Calculated properties

low-density a-InGaZnO4 model with ρ = 4.75 g·cm⁻³, O atom (bonded to 2 In and 1 Zn; to 3 In without the defect; 3.31 Å from the defect) at interstitial H (charge -1; as a hydroxyl; nearest metals Ga at 2.5 Å, Zn at 2.7 Å, In at 2.8 Å, In at 3.1 Å and In at 3.1 Å); LAK on r2SCAN geometries (remark: such values missed their lab check; a learned potential made the glass; metals trap two of the electrons, and in HSE06 such forms are almost never as stable as charge +1; includes a lasting rearrangement of the glass); nuclear quadrupole coupling constant C_Q of ¹⁷O 3.82 MHz